When CuZr2N3 (space group R-3m) is calculated with PET-MAD, harmonic, on a structure that the potential relaxed and DFT didn't, the lowest optical phonon at Γ (negative if imaginary) by a learned potential is 86 cm⁻¹, the highest phonon at Γ without the LO shift by a learned potential is 743 cm⁻¹, the lowest phonon among the waves that double the cell (negative if imaginary) by a learned potential is 35 cm⁻¹, the most imaginary phonon (negative, or 0 if there is none) by a learned potential is 0 cm⁻¹, the top of the phonon spectrum by a learned potential is 745 cm⁻¹ and the mean phonon frequency by a learned potential is 353 cm⁻¹.
When CaMo4Au2 (space group Cmmm) is calculated with PET-MAD, harmonic, on a structure that the potential relaxed and DFT didn't, the lowest optical phonon at Γ (negative if imaginary) by a learned potential is 6 cm⁻¹, the highest phonon at Γ without the LO shift by a learned potential is 234 cm⁻¹, the lowest phonon among the waves that double the cell (negative if imaginary) by a learned potential is -48 cm⁻¹, the most imaginary phonon (negative, or 0 if there is none) by a learned potential is -48 cm⁻¹ and the top of the phonon spectrum by a learned potential is 275 cm⁻¹.
We ran PET-OMat, harmonic, on a structure that the potential relaxed and DFT didn't on PdNbO4 (space group P21/c) and found that its lowest optical phonon at Γ (negative if imaginary) by a learned potential is 25 cm⁻¹, its highest phonon at Γ without the LO shift by a learned potential is 901 cm⁻¹, its lowest phonon among the waves that double the cell (negative if imaginary) by a learned potential is 13 cm⁻¹, its most imaginary phonon (negative, or 0 if there is none) by a learned potential is 0 cm⁻¹, its top of the phonon spectrum by a learned potential is 923 cm⁻¹ and its mean phonon frequency by a learned potential is 353 cm⁻¹.
When PtHfIrO6 (space group Pmn2_1) is calculated with PET-OMat, harmonic, on a structure that the potential relaxed and DFT didn't, the lowest optical phonon at Γ (negative if imaginary) by a learned potential is 17 cm⁻¹, the highest phonon at Γ without the LO shift by a learned potential is 789 cm⁻¹, the lowest phonon among the waves that double the cell (negative if imaginary) by a learned potential is 9 cm⁻¹, the most imaginary phonon (negative, or 0 if there is none) by a learned potential is 0 cm⁻¹, the top of the phonon spectrum by a learned potential is 802 cm⁻¹ and the mean phonon frequency by a learned potential is 378 cm⁻¹.
When CsLiMgH4 (space group R3m) is calculated with PET-MAD, harmonic, on a structure that the potential relaxed and DFT didn't, the lowest optical phonon at Γ (negative if imaginary) by a learned potential is 50 cm⁻¹, the highest phonon at Γ without the LO shift by a learned potential is 1360 cm⁻¹, the lowest phonon among the waves that double the cell (negative if imaginary) by a learned potential is 27 cm⁻¹, the most imaginary phonon (negative, or 0 if there is none) by a learned potential is 0 cm⁻¹, the top of the phonon spectrum by a learned potential is 1360 cm⁻¹ and the mean phonon frequency by a learned potential is 578 cm⁻¹.
We ran PET-OMat, harmonic, on a structure that the potential relaxed and DFT didn't on NdPd3H4 (space group P-42_1m) and found that its lowest optical phonon at Γ (negative if imaginary) by a learned potential is -76 cm⁻¹, its highest phonon at Γ without the LO shift by a learned potential is 1383 cm⁻¹, its lowest phonon among the waves that double the cell (negative if imaginary) by a learned potential is -79 cm⁻¹, its most imaginary phonon (negative, or 0 if there is none) by a learned potential is -79 cm⁻¹ and its top of the phonon spectrum by a learned potential is 1383 cm⁻¹.
When Mg3W5Ag2 (space group P4/nmm) is calculated with PET-MAD, harmonic, on a structure that the potential relaxed and DFT didn't, the lowest optical phonon at Γ (negative if imaginary) by a learned potential is 7 cm⁻¹, the highest phonon at Γ without the LO shift by a learned potential is 291 cm⁻¹, the lowest phonon among the waves that double the cell (negative if imaginary) by a learned potential is 2 cm⁻¹, the most imaginary phonon (negative, or 0 if there is none) by a learned potential is 0 cm⁻¹, the top of the phonon spectrum by a learned potential is 303 cm⁻¹ and the mean phonon frequency by a learned potential is 156 cm⁻¹.
When Au2HfS3 (space group P-3m1) is calculated with PET-MAD, harmonic, on a structure that the potential relaxed and DFT didn't, the lowest optical phonon at Γ (negative if imaginary) by a learned potential is -5 cm⁻¹, the highest phonon at Γ without the LO shift by a learned potential is 395 cm⁻¹, the lowest phonon among the waves that double the cell (negative if imaginary) by a learned potential is -5 cm⁻¹ and the top of the phonon spectrum by a learned potential is 395 cm⁻¹.